Computed values

Crystal; Space group; System; Method; Result
Bi2Sb2Se3Te3; -; neutral missing Te atom (V(Te)) (next to 3 Sb) in a sheet, supercell size: 20 atoms; HSE06@PBE; "calculated largest eigenvalue gap in the neighborhood of the Fermi level 0.727 eV; calculated E_LUMO − E_HOMO 0.306 eV"
molybdenite (MoS2); P6_3/mmc, #194; Fe-for-Mo substitution (Fe(Mo)), 1-in-8 doping, with +1% equibiaxial strain parallel to (0001); GGA-PBE; "net spin magnetisation per cell 2.001 μB; maximum local spin moment 1.899 μB"
Ti3Cr2N5; C2/m, #12; -; GGA-PBEsol; shortest interatomic distance d_min 1.993 angstrom
In4Se3S; P3m1, #156; neutral antisite S on the Se sublattice (S(Se)) (site 3 of 3), supercell size: 32 atoms; HSE06@PBE; "calculated largest eigenvalue gap in the neighborhood of the Fermi level 1.123 eV; calculated E_LUMO − E_HOMO 1.123 eV"